Computed values

HSEsol predicts that a sheet of Bi2Sb2SeSTe4 (remark: doubtful: it includes the strain energy of another functional's geometry) has an E_mix (reference: BiSbSeTe2 and BiSbSTe2 sheets of the same type) of 2.199 meV/atom.